r2SCAN-D4/SMD//B3LYP-D4 run on HF2⁻-mediated Ge–Si bond scission in the SiGe model cluster Ge(SiH3)(OH)2-SiH3 in water, 2 further explicit waters, etchant at 1 mol/L, associative path (remark: this method missed its lab check; the change with temperature is unreliable; ωB97M-V's barriers for Ge and SiGe are far above those from measured etch rates) finished: log10 of the Eyring rate per bond in s⁻¹ (80 °C, 1 mol/L of etchant) = -7.9
PBE0-D3(BJ)/SMD//B3LYP-D4 run on the aqueous cleavage of the Si-O bond of Si(CH2Cl)(OH)2-OSiH3 (a cluster model of a low-k film or a silane's monolayer) by HF with H3O⁺, 3 further explicit waters, etchant at 1 mol/L, its parts already together, associative path (remark: this method missed its lab check; the change with temperature is unreliable) finished: log10 of the Eyring rate per bond in s⁻¹ (80 °C, 1 mol/L of preassociated etchant) = 0.5
LC-ωPBE-D3(BJ)/SMD//B3LYP-D4 run on the aqueous cleavage of the Si-O bond of Si(OH)F2-OSiH3 (a cluster model of SiO2) by H2SO4, 3 further explicit waters, etchant at 1 mol/L, its parts already together, associative path (remark: this method missed its lab check; the change with temperature is unreliable) finished: log10 of the Eyring rate per bond in s⁻¹ (80 °C, 1 mol/L of preassociated etchant) = 0.1, log10 of the Eyring rate per bond in s⁻¹ (160 °C, 1 mol/L of preassociated etchant) = 0.6
PBE0-D3(BJ)/SMD//B3LYP-D4 run on the aqueous cleavage of the Si-O bond of Si(OSi(OH)3)(OH)2-OSi(OH)3 (a cluster model of SiO2) by H3PO4, 3 further explicit waters, etchant at 1 mol/L, associative path (remark: this method missed its lab check; the change with temperature is unreliable) finished: log10 of the Eyring rate per bond in s⁻¹ (80 °C, 1 mol/L of etchant) = 2.2, log10 of the Eyring rate per bond in s⁻¹ (160 °C, 1 mol/L of etchant) = 1.9
r2SCAN-D4/SMD//B3LYP-D4 run on the aqueous oxidation of the Si-H bond of SiF3-H by HO2⁻, 3 further explicit waters, etchant at 1 mol/L, multistep oxidation (remark: this method missed its lab check; the change with temperature is unreliable) finished: log10 of the Eyring rate per bond in s⁻¹ (80 °C, 1 mol/L of etchant) = 8.8
LC-ωPBE-D3(BJ)/SMD//B3LYP-D4 run on the aqueous cleavage of the Si-C bond of Si(NH2)3-CH2SiH3 (a cluster model of SiCN) by HF2⁻, 3 further explicit waters, etchant at 1 mol/L, associative path (remark: this method missed its lab check; the change with temperature is unreliable; probably overstates the barrier, as another protonated group would leave first) finished: log10 of the Eyring rate per bond in s⁻¹ (80 °C, 1 mol/L of etchant) = -6.7
r2SCAN-D4/SMD//B3LYP-D4 run on aqueous reaction Si(OH)3-NHSiH3 + H2PO4⁻ (Si–N scission, SiN_x cluster model), 3 further explicit waters, etchant at 1 mol/L, associative path (remark: this method missed its lab check; the change with temperature is unreliable; ωB97M-V's Si-N barriers are far below those from measured etch rates) finished: log10 of the Eyring rate per bond in s⁻¹ (80 °C, 1 mol/L of etchant) = 3.2, log10 of the Eyring rate per bond in s⁻¹ (160 °C, 1 mol/L of etchant) = 3.1
ωB97M-V/C-PCM//B3LYP-D4 run on oxidation of the Si–H bond in the silicon cluster model SiH2(SiH3)–H by HO2⁻ in aqueous solution, 3 further explicit waters, etchant at 1 mol/L, multistep oxidation (remark: this method missed its lab check; the change with temperature is unreliable) finished: log10 of the Eyring rate per bond in s⁻¹ (80 °C, 1 mol/L of etchant) = 0.1
r2SCAN-D4/SMD//B3LYP-D4 run on reaction of HF(aq) with the silicon nitride model cage Si4(NH)6 that breaks the Si–N bond of Si(NH2)-NH at one corner (remaining corners terminated with H), 3 further explicit waters, etchant at 1 mol/L, direct path with no adduct (remark: this method missed its lab check; the change with temperature is unreliable; ωB97M-V's Si-N barriers are far below those from measured etch rates) finished: log10 of the Eyring rate per bond in s⁻¹ (80 °C, 1 mol/L of etchant) = 10.4
ωB97M-V/C-PCM//B3LYP-D4 run on the aqueous cleavage of the Si-O bond of Si(C2H5)(OH)2-OSiH3 (a cluster model of a low-k film or a silane's monolayer) by OH⁻, 3 further explicit waters, etchant at 1 mol/L, associative path (remark: this method missed its lab check; the change with temperature is unreliable) finished: log10 of the Eyring rate per bond in s⁻¹ (80 °C, 1 mol/L of etchant) = 3.6
LC-ωPBE-D3(BJ)/SMD//B3LYP-D4 run on neutral aqueous hydrolysis of SiH3-F at the Si–F bond, 3 further explicit waters, in pure water, associative path (remark: this method missed its lab check; the change with temperature is unreliable) finished: log10 of the Eyring rate per bond in s⁻¹ (80 °C, in pure water) = 2.9, log10 of the Eyring rate per bond in s⁻¹ (160 °C, in pure water) = 3.4
DLPNO-CCSD(T)/CBS//B3LYP-D4 plus ωB97M-V/SMD solvation run on Si–N bond cleavage by OH⁻ at Si(NH2)2-NH in the Si(NH2)2NH(SiH2NH) ring (silicon nitride cluster model) in aqueous solution, 3 further explicit waters, etchant at 1 mol/L, associative path (remark: this method missed its lab check; the change with temperature is unreliable; ωB97M-V's Si-N barriers are far below those from measured etch rates) finished: log10 of the Eyring rate per bond in s⁻¹ (80 °C, 1 mol/L of etchant) = 2.3
r2SCAN-D4/SMD//B3LYP-D4 run on aqueous cleavage of the Zn-O bond of Zn(OH)(H2O)2-OSn(OH)3 (a cluster model of an oxide of In, Ga, Zn or Sn, such as IGZO or ITO) by oxalic acid, 3 further explicit waters, etchant at 1 mol/L, a path on which the metal first binds the new group (remark: this method missed its lab check; the change with temperature is unreliable; the vibrations don't confirm a saddle; the metal has fewer neighbors than in many solids, so may react far more easily than its film; the metal may hold too few waters; ωB97M-V's barriers on metals are below measured ones; forms with a further bridge, which can be much lower, were left out) finished: log10 of the Eyring rate per bond in s⁻¹ (80 °C, 1 mol/L of etchant) = 5.6
PBE0-D3(BJ)/SMD//B3LYP-D4 run on Ge–H bond cleavage in the germanium cluster model GeH(GeH3)2-H by H2F3⁻ in aqueous solution, 3 further explicit waters, etchant at 1 mol/L, direct path with no adduct (remark: this method missed its lab check; the change with temperature is unreliable; ωB97M-V's barriers for Ge and SiGe are far above those from measured etch rates) finished: log10 of the Eyring rate per bond in s⁻¹ (80 °C, 1 mol/L of etchant) = -8.7
PBE0-D3(BJ)/SMD//B3LYP-D4 run on hydrolytic cleavage of the silicon–nitrogen bond of the SiCN model compound Si(NH2)3-N(CH3)SiH3 by H2O in an aqueous medium, 3 further explicit waters, in pure water, associative path (remark: this method missed its lab check; the change with temperature is unreliable; probably overstates the barrier, as another protonated group would leave first; ωB97M-V's Si-N barriers are far below those from measured etch rates) finished: log10 of the Eyring rate per bond in s⁻¹ (80 °C, in pure water) = -1.2, log10 of the Eyring rate per bond in s⁻¹ (160 °C, in pure water) = 0.7
LC-ωPBE-D3(BJ)/SMD//B3LYP-D4 run on aqueous cleavage of the Si-C bond of SiF-CH2 at a corner of the cage Si4(CH2)6, whose other corners bear H (a cluster model of SiC) by HF2⁻, 3 further explicit waters, etchant at 1 mol/L, associative path (remark: this method missed its lab check; the change with temperature is unreliable) finished: log10 of the Eyring rate per bond in s⁻¹ (80 °C, 1 mol/L of etchant) = -14.8